Simulation summary

According to r2SCAN+rVV10, the Pb-Bi compound PbBi3 in R-3m, no. 166 has a B0 of 38 GPa.
At the r2SCAN level, BaSrHgSn in P4/nmm shows a B0 of 31 GPa.
At the r2SCAN+rVV10 level, zirconium selenide (Zr2Se3) in R-3, no. 148 shows a B0 of 72 GPa.
At the r2SCAN+rVV10 level, CdPbS4Si in Ama2, no. 40 shows a B0 of 45 GPa.
At the r2SCAN level, hafnium molybdenum silicide (Hf2Mo3Si) in R-3m, no. 166 shows a B0 of 195 GPa.
According to r2SCAN, As2Ba3F4Mg2 in I4/mmm, no. 139 has a B0 of 51 GPa.
At the r2SCAN level, sodium beryllium aluminum oxide (NaBe2AlO4) in R-3m, no. 166 shows a B0 of 178 GPa.
At the r2SCAN level, As2BaO6 in P-31m, no. 162 shows a B0 of 120 GPa.
According to r2SCAN, BaGeO3 in P-1, no. 2 has a B0 of 58 GPa.
At the r2SCAN+U level, copper tantalum niobium oxide (Cu2TaNb3O11) in P-1, no. 2 shows a B0 of 169 GPa.
At the r2SCAN+rVV10 level, copper chromium tin sulfide (CuCrSnS3) in Pnma, no. 62 shows a B0 of 51 GPa.
According to r2SCAN, Ba5Bi6O18 in C2/m has a B0 of 120 GPa.
At the r2SCAN+rVV10 level, zinc gallium telluride (Zn3Ga2Te4) in Pmm2, no. 25 shows a B0 of 49 GPa.
At the r2SCAN level, beryllium tin arsenide (Be2SnAs6) in C2/m, no. 12 shows a B0 of 41 GPa.
At the PBEsol level, BSiV in Cmcm, no. 63 shows a B0 of 238 GPa.
At the r2SCAN+U level, spinel GeNi2O4 shows a B0 of 208 GPa. Measurements on GeNi2O4 (Fd-3m) find a bulk modulus of 203 GPa.
At the r2SCAN level, D011 Al3Ni shows a B0 of 126 GPa.
According to r2SCAN+rVV10, In3AlAs4 in P-43m has a B0 of 64 GPa.
According to r2SCAN, Li2BaEr4Te6 in R3m has a B0 of 51 GPa.
According to r2SCAN, hafnium cobalt tin antimonide (Hf2Co2SnSb) in P-4m2, no. 115 has a B0 of 142 GPa.
According to r2SCAN, lanthanum gold germanide (LaAuGe) in P63mc, no. 186 has a B0 of 86 GPa.
According to r2SCAN, tungsten germanide (WGe2) in P6222, no. 180 has a B0 of 189 GPa.
According to r2SCAN+U, molybdenum oxide (MoO3) in P63/mcm, no. 193 has a B0 of 104 GPa.
According to r2SCAN, calcium tin telluride (Ca3SnTe4) in Pm-3m, no. 221 has a B0 of 42 GPa.
According to r2SCAN, Zr5Ga3 in P63/mcm has a B0 of 113 GPa.
According to r2SCAN, copper cobalt telluride (CuCoTe2) in P-3m1, no. 164 has a B0 of 80 GPa.
At the r2SCAN+U level, copper cobalt gold oxide (CuCo2AuO4) in R-3m, no. 166 shows a B0 of 209 GPa.
At the r2SCAN level, B2N2ScTi2 in P63/mmc, no. 194 shows a B0 of 255 GPa.
According to PBEsol, B6Ba4Be2Cl3NaO18Ti2 in P42nm, no. 102 has a B0 of 53 GPa.
According to r2SCAN+U, lithium uranium fluoride (Li3UF6) in C2/m, no. 12 has a B0 of 71 GPa.
At the r2SCAN level, C3GaInTi4Zr in R3m, no. 160 shows a B0 of 150 GPa.
According to r2SCAN, lead lanthanum titanium oxide (PbLa4Ti4O15) in P-3c1, no. 165 has a B0 of 169 GPa.